Simulation summary

When SnGe5 (space group C2/m) is calculated with PET-MAD-S 1.6 (machine-learned potential), the V/N is 24.9 Å^3/atom. When a two-dimensional crystal of VWS2Te2 (+3% equibiaxial in-plane strain) is calculated with DFT (r2SCAN) (remark: doubtful), the density of electronic states g(E) within roughly 0.2 eV on either side of the Fermi level is 0.332 states/eV per atom and the spin polarization around the Fermi energy is -36.28 %. We ran DFT (LDA) on ordered Sn0.5Ge0.5 (space group R-3m) (remark: doubtful: the k-mesh, or the interpolation on it, may be too coarse) and found that its density of electronic states g(E) within roughly 0.2 eV on either side of the Fermi level is 0.047 states/eV per atom. When AlNbTiC (space group P-3m1) is calculated with DFT-PBEsol, the V/N is 14.0 Å^3/atom.